First-principles data

When Se on O's site in β-Ga2O3 in C2/m (on the O site with 3 Ga neighbours at a mean 1.91 Å, net spin 1 μB at charge +1 and 0 μB at charge 0) is calculated with r2SCAN (remark: one charge is never the lowest (negative U); the host also self-traps holes; such barriers missed their lab check, and real ones can be far lower), the classical hole-capture energy barrier from the crossing of the configuration-coordinate curves, initial charge 0 is 0.00 eV and the Marcus activation energy for hole capture by the defect in charge state 0 is 0.00 eV.
When the P_Si-P_Si associate in beta-trisilicon tetranitride in P63/m, hexagonal (spin-polarized, total moment 1 μB at charge state +1 and 0 μB at charge state 0, not the lowest-energy structure but a metastable one at charge state +1) is calculated with DD-r2SCAN (remark: it has rearranged away from the named sites; one charge is never the lowest (negative U); from an extrapolated curve; such barriers missed their lab check, and real ones can be far lower), the classical electron trapping barrier from configuration-coordinate potential energy curves, defect charge +1 before capture is 1.42 eV and the classical hole-capture energy barrier from the crossing of the configuration-coordinate curves, initial charge 0 is 0.30 eV.
When Sr_Zr in baddeleyite (zirconium(IV) oxide) (total magnetization (μB): 1 for q = +1, 0 for q = 0) is calculated with HISS (remark: the same atoms are lower as another defect; such barriers missed their lab check, and real ones can be far lower), the classical electron trapping barrier from configuration-coordinate potential energy curves, defect charge +1 before capture is 1.98 eV and the Marcus electron-capture barrier, q = +1 is 1.82 eV.